{"formula": "Ca4PbTe5", "sg": "I4/mmm", "case": "at 0.5 GPa", "xc": "DFT (PBEsol)", "remark": "doubtful", "direction-averaged optical dielectric constant": 10.14, "orientationally averaged refractive index in the long-wavelength limit": 3.185}
{"formula": "BFe", "sg": "Cmcm", "case": "biaxial ε∥ = +1.2%, (001) plane", "xc": "r2SCAN meta-GGA", "min. optical phonon freq. at Γ (imag. as negative) [cm-1]": 238.5}
{"formula": "Ba2ClO3Sc", "sg": "P4/nmm", "xc": "DFT (PBEsol)", "min. optical phonon freq. at Γ (imag. as negative) [cm-1]": 42.43, "direction-averaged optical dielectric constant": 4.140, "orientationally averaged refractive index in the long-wavelength limit": 2.035, "birefringence (ne − no)": -0.010}
{"formula": "GaTaV", "sg": "Imma", "case": "biaxial ε∥ = -0.5%, (100) plane", "xc": "HSE12s", "mean atomic volume [Å³/atom]": 15.0}
{"formula": "Zn2HfO4", "sg": "Fd-3m", "xc": "DFT (PBEsol)", "static dielectric constant ε0": 12.5}
{"formula": "AgAuPt2", "sg": "P2/m", "xc": "SevenNet-0 (machine-learned potential)", "remark": "without LO-TO splitting", "highest optical phonon frequency at Γ [cm-1]": 170}
{"formula": "MgMnC2O6", "sg": "R-3", "case": "-1.5% biaxial strain in the (10-10) plane", "xc": "HSE06 hybrid DFT", "lattice parameter c [Å]": 15.18, "mass density [g cm⁻³]": 3.429, "nearest-neighbor distance averaged over all atoms [Å]": 1.447, "smallest first-neighbour distance of manganese [Å]": 2.180, "longest Mn–X distance (X = first-shell neighbor) [Å]": 2.209, "strain perpendicular to the (10-10) plane [%]": 1.039}
{"formula": "Ir2MoTi3", "sg": "Cmmm", "case": "biaxial ε∥ = +1%, (001) plane", "xc": "DFT-LDA", "DOS near EF (about ±0.2 eV) [states/eV per atom]": 0.403, "strain-induced change in total energy [meV atom⁻¹]": 3.008, "average in-plane normal stress (+ tensile, − compressive) [GPa]": 3.597}
{"formula": "Pb4CdS3Se2", "sg": "I4mm", "xc": "DFT (PBEsol)", "mean atomic volume [Å³/atom]": 25.7}
{"formula": "HfIr2Zn", "sg": "P4/mmm", "xc": "HSE06 hybrid DFT", "remark": "without LO-TO splitting", "highest optical phonon frequency at Γ [cm-1]": 209}
{"formula": "Cs3FH2", "sg": "Immm", "xc": "DFT-LDA", "remark": "doubtful: it includes the strain energy of another functional's geometry", "E_form [eV/atom]": -1.12}
{"formula": "CuRh2Zn", "sg": "I-4m2", "xc": "DFT (PBEsol)", "incompressibility [GPa]": 208}
{"formula": "Ir3RuSc4", "sg": "Im-3m", "xc": "r2SCAN meta-GGA", "E_form [eV/atom]": -1.05}
{"formula": "PRuSr", "sg": "P4/nmm", "case": "ε_biax = -2.4% in the (001) plane, all other strains zero", "xc": "HSE06 hybrid DFT", "DOS near EF (about ±0.2 eV) [states/eV per atom]": 0.439, "strain-induced change in total energy [meV atom⁻¹]": 18.52, "average in-plane normal stress (+ tensile, − compressive) [GPa]": -5.164}
{"formula": "MgCd2S3", "sg": "P3m1", "xc": "DFT (PBEsol)", "unit cell dimension a [Å]": 4.086, "lattice parameter c [Å]": 9.973, "mass density [g cm⁻³]": 3.977, "nearest-neighbor distance averaged over all atoms [Å]": 2.484, "smallest first-neighbour distance of cadmium [Å]": 2.516, "longest Cd–X distance (X = first-shell neighbor) [Å]": 2.528}
{"formula": "Zr2PtPd", "sg": "Cmmm", "case": "on the lattice of Ti2PtPd", "xc": "r2SCAN meta-GGA", "resistivity ρ at 300 K [μΩ cm]": 10.9}